first intermediate (IM1) in the aqueous reaction of the HF2⁻ ion with Si(NH2)3-NH2 (silicon nitride cluster model, Si-N cleavage), 3 further explicit waters, etchant at 1 mol/L, associative path; at this point: adduct / B3LYP-D4/C-PCM / Si–N distance to the leaving group 1.763 angstrom / internuclear separation R(Si–F) of the new bond 1.725 angstrom / bond angle between the newly attached and departing groups 92 deg
sixth transition state in the aqueous cleavage of the Si-N bond of Si(NH2)3-NH2 (a cluster model of silicon nitride) by HF with acetic acid, 3 further explicit waters, etchant at 1 mol/L, its parts already together, associative path; at this point: Si-N breaks / B3LYP-D4/C-PCM / Si–N distance to the leaving group 2.849 angstrom / magnitude of the imaginary frequency ν‡ 123 cm^-1